| Formula | Space group | Method | Formation energy per atom [eV per atom] | measured |
|---|---|---|---|---|
| La2AlCrO6 | R-3, No. 148 | r2SCAN+U | -3.4 | - |
| VO[BO2F(OH)] | P-1, No. 2 | r2SCAN+U+rVV10 | -2.2 | - |
| Ag2ZnSnTe4 | I-42m | r2SCAN+rVV10 | -0.2 | - |
| Mg3SnO2(PO4)2 | P21/c | r2SCAN+rVV10 | -2.7 | - |
| Cu6Mg4TaAsO12 | C2/m, No. 12 | r2SCAN | -1.9 | - |
| CoNi3As4 | Pmma, No. 51 | r2SCAN | -0.3 | - |
| MgAl2SnN4 | Pc, No. 7 | r2SCAN+rVV10 | -1.1 | - |
| Nd2O3 | R-3, No. 148 | r2SCAN | -3.6 | Nd2O3 (P-3m1): formation enthalpy = -1810 kJ/mol, or -3.752 eV/atom |